First-principles data

rutile molybdenum(IV) oxide (001) surface (space group P4_2/mnm), 6.7 Å film by PBEsol => surface energy 1.75 J/m²
L10 PdNi (110) surface, 9.4 Å film by EAM (force field) => surface energy 1.64 J/m²